DFT results

compound & case & theory & remark & result \\
\hline
Si + Ag system (two neutral atoms in free space) & lowest electronic state found, interaction energy divided by the bare nuclear Coulomb repulsion & scalar-relativistic r²SCAN & not checked against measurements & screening function (1.1 Å apart) 0.00724; screening function (1.2 Å apart) 0.00492; screening function (1.3 Å apart) 0.00333; screening function (1.4 Å apart) 0.00223; screening function (1.5 Å apart) 0.00144; screening function (1.6 Å apart) 0.000856 \\
N + Si system (two neutral atoms in free space) & lowest electronic state found, interaction energy divided by the bare nuclear Coulomb repulsion & scalar-relativistic r²SCAN & not checked against measurements & screening function (0.9 Å apart) 0.0242; screening function (1 Å apart) 0.0142; screening function (1.1 Å apart) 0.00686; screening function (1.2 Å apart) 0.00174; screening function (1.3 Å apart) -0.00163; screening function (1.4 Å apart) -0.00369 \\
Sr + Ir system (two neutral atoms in free space) & lowest electronic state found, interaction energy divided by the bare nuclear Coulomb repulsion & scalar-relativistic r²SCAN & not checked against measurements & screening function (0.35 Å apart) 0.0823; screening function (0.4 Å apart) 0.0647; screening function (0.45 Å apart) 0.0512; screening function (0.5 Å apart) 0.0403; screening function (0.6 Å apart) 0.0257; screening function (0.7 Å apart) 0.0172 \\
H + Mn system (two neutral atoms in free space) & lowest electronic state found, interaction energy divided by the bare nuclear Coulomb repulsion & scalar-relativistic r²SCAN & not checked against measurements & screening function (1.2 Å apart) -0.000921; screening function (1.3 Å apart) -0.00394 \\